{"formula": "clean InP(001)-2×4 with mixed dimers", "case": "reaction As(CH3)3(g) → As(CH3)2* + CH3* (dissociative adsorption; As(CH3)2 goes to the P atom and CH3 to the In atom) at the two atoms of one dimer (bare In and bare P), simulation box cross-sectional area: 2.77 nm2", "xc": "rev-vdW-DF2//r2SCAN+rVV10", "remark": "r2SCAN+rVV10 missed its lab check on barriers", "activation energy from the adsorbed state [eV]": 1.82, "E(TS) − E(separated reactants) [eV]": 1.06, "barrier ΔE‡ to the back reaction [eV]": 1.81}
{"formula": "amorphous InGaZnO₄ with a surface OH density of 6.9 nm⁻²", "case": "band of the In-O stretch of OH bonded to Al and In (mixed with the bend of OH bonded to Al and In; the lower in wavenumber of 2 such; one mode per cell) at the reacting site before the step O-H* + O-AlMe2* → (O)2AlMe* + CH4 (earlier: AlMe3 monomer binds at O-H and loses Me as CH4), computational cell 1.2 nm² in area", "xc": "r2SCAN+rVV10", "remark": "not checked against measurements; one small patch, and a learned potential made the glass; noisy force constants; less sure, as it couples to atoms that were held", "per-cell infrared absorption intensity for light polarized normal to the surface [km/mol]": 0.0}
{"formula": "overall reaction RhCl(CO)₂ (g) + 2Al(CH₃)₃ (g) → RhAl (s) + Al(CH₃)₂Cl (g) + 2CO (g) + 4CH₃ (g)", "xc": "ωB97M-V with measured sublimation enthalpies and rev-vdW-DF2's formation energy of the solid", "remark": "this method missed its lab check", "reaction enthalpy at 298 K [eV]": 2.95}
{"formula": "amorphous In-Ga-Zn oxide (In:Ga:Zn = 1:4:1)", "case": "O atom (bonded to 2 Ga and 1 Zn; 2.48 Å from the defect) at an O vacancy (charge +2; the missing O was bonded to 2 Ga and 1 Zn; nearest metals Ga at 1.6 Å, Ga at 2.4 Å, Zn at 2.7 Å, Ga at 3.0 Å and Ga at 3.5 Å)", "xc": "r2SCAN", "remark": "not checked against measurements; a learned potential made the glass; includes a lasting rearrangement of the glass; without the cell's charged background, about 0.2 eV higher per unit of positive charge; with the core hole its sign may differ", "O 1s binding energy shift in the initial-state approximation, relative to the O mean in the pristine film [eV]": 0.14, "initial-state contribution to the O 1s binding energy shift, referenced to the same atom with no defect present [eV]": 0.55}
{"formula": "a-Ga-Zn-O (cation ratio Ga:Zn = 2:1)", "case": "O atom (neighbours Ga at 1.83 Å (which has 4 O), Ga at 1.93 Å (4 O), Ga at 2.11 Å (5 O); 1.51 Å from the defect) at an O vacancy (charge +2; the missing O was bonded to 3 Ga; nearest metals Ga at 1.9 Å, Ga at 1.9 Å, Ga at 2.1 Å, Ga at 3.2 Å and Zn at 3.5 Å)", "xc": "r2SCAN", "remark": "such values missed their lab check; a learned potential made the glass; includes a lasting rearrangement of the glass", "electric quadrupole coupling constant C_Q of the O-17 nucleus [MHz]": 5.51, "quadrupole asymmetry parameter η": 0.35}
{"formula": "amorphous Ga-Zn oxide (Ga:Zn = 5:1)", "case": "Zn atom (bonded to 5 O; to 4 O without the defect; 2.67 Å from the defect) at interstitial H (charge -1; as a hydroxyl; nearest metals Ga at 2.3 Å, Ga at 2.5 Å, Ga at 2.6 Å, Zn at 2.7 Å and Ga at 2.9 Å)", "xc": "r2SCAN", "remark": "such values missed their lab check; a learned potential made the glass; metals trap two of the electrons", "⁶⁷Zn quadrupole coupling constant (C_Q) [MHz]": 21.2, "quadrupole asymmetry parameter η": 0.68}
{"formula": "the reaction AlH(CH3)2Cl* + Cu* → AlH(CH3)Cl* + Cu(CH3)* on Al/Cu-terminated θ-CuAl2(101)", "xc": "rev-vdW-DF2", "remark": "this method missed its lab check; a bond is so stretched that an adsorbate may be little more than its pieces; the saddle is only one stage's, and another may be higher; the barrier may be far too high, as the path may not begin at the reactant's lowest pose; DFT didn't follow the whole path", "E_a relative to separately adsorbed reactants [eV]": 0.86}
{"formula": "the reaction CC(O)O* → CO2* + C* on Ru(10-15) precovered with 14.8 O per nm²", "case": "1.35 nm² cell", "xc": "harmonic transition-state theory on optB88-vdW//rev-vdW-DF2", "remark": "the same calculation in rev-vdW-DF2 missed its lab check on clean surfaces' barriers; the layer rearranges into a higher form than its reference, and a lower one may exist; the search may have missed a lower arrangement of the layer", "lg(k_fwd/s⁻¹) at 200 °C": 8.0, "lg(k_fwd/s⁻¹) at 300 °C": 9.1, "lg(k_fwd/s⁻¹) at 400 °C": 9.8}
{"formula": "F-terminated amorphous HfO₂ (6.7 F nm⁻²)", "case": "surface Hf atom (bonded to 5 O and F, and to C of the adsorbate; 3.3 Å below the adsorbate-free surface's top heavy atom) beside intact adsorbed AlMe3, coverage = 0.84/nm2", "xc": "HSE06 ΔSCF on r2SCAN+rVV10 geometries", "remark": "its lab check passed, but had no case like this; one small patch, and a learned potential made the glass; the surface is metastable, as it has a lower form; its calibration, in a metal, may not carry over; less sure for a transition metal in a compound", "E_B(Hf 4f7/2) (adsorbate-free surface E_vac = 0, calibrated to one experimental line) [eV]": 22.71}
{"formula": "unpassivated GaSb(110) surface", "case": "etch step *GaCl + HCl(g) → *GaCl-Cl + H (on 1 Sb) (HCl splitting its H-Cl bond; once the site has reacted with 1 HCl), simulation box with 1.58 nm² in-plane area", "xc": "r2SCAN+rVV10", "remark": "not checked against measurements; other bonds change too; the product isn't quite the equation's", "product energy relative to the separated reactants [eV]": -0.91}
{"formula": "amorphous Ga-Zn oxide (Ga:Zn = 1:2)", "case": "Ga atom (bonded to 4 O; 3.57 Å from the defect) at interstitial H (charge -1; as a hydroxyl; nearest metals Zn at 2.3 Å, Zn at 2.4 Å, Zn at 2.4 Å, Zn at 2.7 Å and Ga at 2.9 Å)", "xc": "r2SCAN", "remark": "such values missed their lab check; a learned potential made the glass; it may ionize in a larger cell; metals trap two of the electrons, and in HSE06 such forms are almost never as stable as charge +1; includes a lasting rearrangement of the glass", "⁷¹Ga quadrupolar coupling constant C_Q [MHz]": 8.4, "quadrupole asymmetry parameter η": 0.72}
{"formula": "(111) face of bare nickel", "case": "ordered monolayer of the thiol C11H24OS (R-SH → RS* + ½ H2, R = 11-hydroxyundecyl), 3.85 molecules/nm², 1 per cell", "xc": "BEEF-vdW on rev-vdW-DF2 geometries", "remark": "not checked against measurements", "average reaction energy per adsorbate (uncoated surface and gas as reference, negative = favourable) [eV]": -1.73, "work function Φ of the uncoated substrate [eV]": 5.28}
{"formula": "reaction of RhH(PF₃)₄ with HCl to form RhCl(PF₃)₄ and H₂ in the gas phase", "xc": "ωB97X-D3(BJ)", "entropy of the singlet transition state relative to the separated reactants at 298 K and 1 bar [J/(mol K)]": -151.3, "ΔZPE‡ (singlet, relative to separated reactants) [kJ mol⁻¹]": 1.5}
{"formula": "β-Ga₂O₃", "case": "Sr substitutional on Ga (Sr_Ga), charge 0, spin 1/2, on the Ga site with 6 O at a mean 2.00 Å, about C1 symmetry, nucleus: Sr with 7 O at 2.25 to 2.95 Å, part of the defect, 2.39 Å from the atom with the most spin", "xc": "PBEsol on HSE06 geometries", "remark": "a lower, rearranged state exists", "⁸⁷Sr quadrupole coupling e²Qq/h [MHz]": 70.0, "spin-up minus spin-down electron count in the atom's Voronoi cell [electrons]": 0.013}
{"formula": "hydroxylated (101) surface of α-cristobalite SiO₂ with 4.9 single silanol groups nm⁻²", "case": "etch step (*O)3SiF + HF(g) + HF(g) → (*O)2SiF2 + *OH + HF(g) (HF breaking the Si-O back bond, with a second HF as the proton's relay), periodic surface cell, 1.63 nm² in area", "xc": "r2SCAN+rVV10", "change in zero-point energy from the adsorbed state to the transition state [eV]": -0.08, "zero-point energy correction to the transition-state energy, relative to the separated reactants [eV]": 0.09, "zero-point contribution to E_coads of both molecules before reaction [eV]": 0.17, "ZPE correction to the reaction energy (separated reactants → separated products) [eV]": 0.10}
{"formula": "monoclinic ZrO₂", "case": "N–Ti complex (N_O–Ti_Zr), most stable configuration of each charge state", "xc": "r2SCAN", "remark": "not checked against measurements", "relaxation volume (charge state +2, electron reservoir at the VBM) [Å3]": -2.9, "defect relaxation volume in charge state +2 at E_F = E_CBM [Å3]": -2.6}
{"formula": "first saddle point for oxidation of the Ge-Si bond of GeH₂(SiH₃)-SiH₃, a cluster model of SiGe, by H₂O₂ in water", "case": "2 further explicit waters, etchant at 1 mol/L, multistep oxidation; at this point: Si-O forms and 2 H transfers", "xc": "ωB97M-V/SMD//B3LYP-D4", "Wiberg bond order (WBO) of the germanium–silicon bond to the leaving group": 0.91, "partial charge on the central Ge from IAO population analysis [e]": 0.01, "net atomic charge of the leaving Si from IAO population analysis [e]": 0.56}
{"formula": "α-Al₂O₃", "case": "vanadium substitutional on Al, most stable configuration of each charge state", "xc": "HSE06", "remark": "the supercell may bias an open shell's anisotropy; not checked against measurements", "Fermi level above E_V at which the stable charge state changes between +1 and 0, for a hydrostatic volume change of -1.5% [eV]": 2.720, "Fermi level above E_V at which the stable charge state changes between +1 and 0, for a hydrostatic volume change of +1.5% [eV]": 2.657, "CTL (+1/0) referenced to the valence band edge, -2% in-plane biaxial strain on (001) [eV]": 2.718, "CTL (+1/0) referenced to the valence band edge, +2% in-plane biaxial strain on (001) [eV]": 2.444, "ε(+1/0) − E_VBM for the lowest-energy orientation under [100] uniaxial stress at -1% strain [eV]": 2.710, "ε(+1/0) − E_VBM for the lowest-energy orientation under [100] uniaxial stress at +1% strain [eV]": 2.659}
{"formula": "transition state of the gas-phase reaction Ru(C2H5)Cp(CO)2 + Si(NH2)(OSiH3)3 → Ru(NHSi(OSiH3)3)Cp(CO)2 + C2H6", "case": "singlet path, step 1 of 3; second reactant: a molecular model of an amino group on oxide; surface modeled: silicon oxynitride", "xc": "ωB97X-D3(BJ)", "H–C distance (bond formed in the reaction) [Å]": 1.26, "MBO of the H–C bond that forms in the reaction": 0.50}
{"formula": "excess nitrogen atom in a-W₆₄B₂₀N₁₆", "case": "single periodic cell, highest barrier point of the easiest cell-spanning diffusion path, surrounded by B at 1.41 Å, W at 2.02 Å, W at 2.06 Å, static energies without ZPE", "xc": "RPBE on rescaled r2SCAN geometries", "remark": "not checked against measurements; a site's energy may be too low, if the glass itself settled; a most stable site has a host atom moved to another place, and a lower one may have been missed; exchange with the host's own atoms wasn't searched, and may be easier; for H in metallic glasses such barriers are mostly above the measured ones; a learned potential made the glass", "diffusivity activation energy (E_a) [eV]": 2.62}
{"formula": "H-passivated Ge(111) slab, one H per top Ge atom, with 3.2 H per square nanometre adsorbed on it", "case": "reaction H(g) → H(surface), periodic surface cell, 1.25 nm² in area", "xc": "r2SCAN+rVV10", "remark": "this method missed its lab check on metals; a rebuilt layer, which a real surface needn't reach", "mean energy change of the reaction on going from zero to this coverage [eV]": -2.07}
{"formula": "a-In-Ga-O (cation ratio In:Ga = 3:1)", "case": "O atom (bonded to 5 In at 2.23 to 2.56 Å), undefected host, quenched structure no. 5", "xc": "HSE06 on r2SCAN geometries", "remark": "such values missed their lab check; a learned potential made the glass", "electric quadrupole coupling constant C_Q of the O-17 nucleus [MHz]": -1.40}
{"formula": "reaction MoHCp(CO)3* + O* → MoH(CO)3* + cyclo[CH(O)CHCHCHCH]* on Mo(110) precovered with 11.4 O per nm²", "case": "slab area 1.75 × 10⁻¹⁴ cm² per cell", "xc": "RPBE//rev-vdW-DF2", "remark": "a bond is so stretched that an adsorbate may be little more than its pieces; it may split as it lands; the layer rearranges into a lower form than its reference; the layer has a lower arrangement that the search missed; the barrier may be far too high, as the path may not begin at the reactant's lowest pose; only an estimate, as no saddle converged", "E_a relative to separately adsorbed reactants [eV]": 3.55}
{"formula": "H-covered Si(001)-2×1", "case": "reaction Si(SiH3)4(g) + H* → Si(SiH3)3* + SiH4(g) (exchange with a surface group; the two bonds swap partners) at a surface Si atom, 2.36 nm² cell", "xc": "HSE06-D3(BJ)//r2SCAN+rVV10", "remark": "not checked against measurements", "reactant adsorption energy (negative if bound) [eV]": -0.78, "reaction energy from separated reactants to separated products [eV]": -0.82, "ΔE (separated reactants → adsorbed products, before desorption) [eV]": -0.90, "desorption energy of the gaseous byproduct [eV]": 0.08}